Simulation summary

With DFT (r2SCAN), we obtain for an ordered PdIn0.5Ga0.5(0001) slab (P63/mmc, #194) a surface energy σ of 1.18 J/m². With DFT (r2SCAN), we obtain for a langasite-type Ca3Ga3TaSi2O14(12-31) slab a surface energy σ of 1.27 J/m². With DFT (r2SCAN), we obtain for the (201) surface of CaAgZn (Pnma) a surface energy σ of 0.83 J/m². With DFT (r2SCAN), we obtain for the (310) surface of Cd4ZnS5 (Cmc21) a surface energy σ of 0.45 J/m². Calculations on an ErIrGe2(001) slab (Immm, #71) with DFT (r2SCAN) yield a surface energy σ of 1.33 J/m². Calculations on an ordered Mg0.75Cd0.25Fe2(0001) slab (R3m, #160) with DFT (r2SCAN) yield a surface energy σ of 1.62 J/m². Calculations on a ScSi2(010) slab (Cmmm, #65) with DFT (r2SCAN) yield a surface energy σ of 0.86 J/m². Calculations on a Sn5Se7(20-1) slab (C2/m, #12) with DFT (r2SCAN) yield a surface energy σ of 0.14 J/m². With r²SCAN+rVV10, we obtain for a Ba2Bi3(031) slab (Immm, #71) a surface energy σ of 0.60 J/m². With r²SCAN+rVV10, we obtain for a Ga2AlN3(100) slab (Cmc21, #36) a surface energy σ of 2.21 J/m². Calculations on a ZrNbN(111) slab (P4/nmm, #129) with DFT (r2SCAN) yield a surface energy σ of 2.30 J/m². Calculations on the (01-12) surface of Mg3Ir2In2 (R-3m) with DFT (r2SCAN) yield a surface energy σ of 1.10 J/m². Calculations on the (001) surface of ScSbS3 (P21/m) with r²SCAN+rVV10 yield a surface energy σ of 0.14 J/m². With DFT (r2SCAN), we obtain for an Y2Ni2In(001) slab (P4/mbm, #127) (nonmagnetic calculation) a surface energy σ of 1.45 J/m². Calculations on a Rb5Sb2P2(100) slab (C2/m, #12) with DFT (r2SCAN) (remark: perhaps lowered by a distortion) yield a surface energy σ of 0.20 J/m². Calculations on the (10-12) surface of Pr3Co13B2 (P6/mmm) with DFT (r2SCAN) yield a surface energy σ of 1.85 J/m².